Simulation summary

| compound | symmetry | case | method | result |
|---|---|---|---|---|
| Ti3AlC | Pm-3m | -1.2% biaxial strain in the (001) plane | WC | DOS near EF (about ±0.2 eV) 0.594 states/eV per atom; energy difference ΔE with respect to the unstrained lattice 4.931 meV per atom; average of the two in-plane principal stresses (tension taken as positive) -4.779 GPa |
| TeO3 | R-3c | +3% uniaxial strain along [0001], other dimensions held | r2SCAN | ε(0) 13.3 |
| C15 Cr2Nb | No. 227 | - | AM05 | DOS near EF (about ±0.2 eV) 1.178 states/eV per atom |
| Pb3Ga2O6 | I4/mmm | - | r2SCANh | computed smallest valence-to-conduction band gap at the same k-point 2.563 eV |
| LaCaBa2Sb2 | No. 115 | in the unit cell of Ba2CaScSb2 | PET-MAD-S 1.6 (machine-learned potential) | lowest zone-center optical phonon frequency (negative if imaginary) 56.37 cm⁻¹ |
| NbZrB4 | No. 51 | 2:2 superlattice | PBEsol | heat of formation -0.93 eV atom⁻¹ |
| GaCo2FeC | No. 123 | - | r2SCAN | lattice constant a 3.763 angstrom; c 3.740 angstrom; density 8.012 g/cc; mean NN distance 2.031 angstrom; average nearest-neighbor distance around Ga (CN = 12) 2.655 angstrom |
| L21 InCu2Zr | - | at 4 GPa | PBEsol | B0 151 GPa |